Computed values

crystal & symmetry & system & method & remark & DOS near E_F (about ±0.2 eV) [states/eV per atom] \\
\hline
NbCuTe2 (001) surface & No. 11 & 20.6 Å slab & MS-B86bl & - & 0.296 \\
SrMg3La2 (110) surface & No. 123 & 5.6 Å slab & r²SCAN & doubtful & 0.695 \\
LaNiCu2 (110) surface & No. 2 & 12.1 Å slab & HSE06 & - & 0.372 \\
CaCu2P2 (100) surface & No. 129 & 7.9 Å slab & PBEsol & - & 0.453 \\